formula  symmetry  system  theory  remark  result
Rb4SSe  P4/mmm  -1% biaxial strain in the (001) plane  DFT-r2SCAN  -  strain energy 0.779 meV atom⁻¹; average in-plane stress (tensile positive) -0.305 GPa
CsAgCl2  P4/nmm  -  DFT-HSE06  -  ΔEf -1.4 eV/atom
RhCu2In  P4/mmm  -  SevenNet-l3i5 (machine-learned potential)  -  lowest q = 0 optical phonon frequency ν_opt (minus sign if imaginary) 105.9 cm-1
HfVN2  I41/amd  -  r2SCAN+rVV10  not the ground state  theoretical Eg 0.0 eV
Mg3Pt2Au  P4/mmm  (110) plane strained biaxially by -0.75%  DFT (LDA)  -  DOS near EF (about ±0.2 eV) 0.246 states/eV per atom
Cs2TiCl4Br2  C2/m  -  DFT-PBEsol  doubtful  conduction-band effective mass 2.61 mₑ
K2SrOsO6  Fm-3m  -  DFT-r2SCAN  -  ΔEf -1.8 eV/atom
Ba4ZnO5  I4  -  DFT-r2SCAN  -  cell volume per atom 19 Å3/atom